According to rev-vdW-DF2, CsRbPdBr5F in #44 has a heat of formation of -1.42 eV atom⁻¹. According to LDA, In2GaAlO6 in #8 (remark: doubtful: it includes the strain energy of another functional's geometry) has a heat of formation of -2.21 eV atom⁻¹. At the PBEsol level, Ca2SnZrO6 in #225 shows a heat of formation of -2.72 eV atom⁻¹. At the r2SCAN level, lead(II) zirconate (PbZrO3) in #99 shows a heat of formation of -2.71 eV atom⁻¹. According to MACE-MPA-0+D3(BJ) (machine-learned potential), CdZnIn4O8 in F-43m has a heat of formation of -1.69 eV atom⁻¹. At the RPBE level, MoTi3Ge4 in #146 (remark: doubtful: it includes the strain energy of another functional's geometry) shows a heat of formation of -0.35 eV atom⁻¹. At the RPBE level, spinel tritin tetranitride in #227 (remark: doubtful: it includes the strain energy of another functional's geometry) shows a heat of formation of 0.41 eV atom⁻¹. According to PBEsol, ordered In0.4Ga0.6Sb in #5 (remark: doubtful: it includes the strain energy of another functional's geometry) has a heat of formation of -0.09 eV atom⁻¹. At the LDA level, Li2AgIn in #225 shows a heat of formation of -0.31 eV atom⁻¹. At the SevenNet-0 (machine-learned potential) level, Co3Ni4Ag in P2/m shows a heat of formation of 0.20 eV atom⁻¹. At the PBEsol level, CoTe in P63/mmc shows a heat of formation of -0.13 eV atom⁻¹. In experiments on CoTe (P63/mmc), the formation enthalpy is -37.6 kJ/mol (NiAs type, 298 K). According to PBE, Hf9Ru4Fe in #194 has a heat of formation of -0.39 eV atom⁻¹. According to PBE, Tb2FeIr5B2 in P4/mbm has a heat of formation of -0.59 eV atom⁻¹. At the r2SCAN level, skutterudite EuOs4Sb12 shows a heat of formation of -0.21 eV atom⁻¹. According to PBEsol, Ge3Hf3N8 in #174 has a heat of formation of -0.81 eV atom⁻¹. At the optB86b-vdW level, WMo3S6Te2 in #44 (remark: doubtful: it includes the strain energy of another functional's geometry) shows a heat of formation of -0.81 eV atom⁻¹.